Within r²SCAN+rVV10, GaBaSbS₄ in P2₁/m, no. 11 is found to have a calculated V(∂Eg^dir/∂V) of 0.46 eV.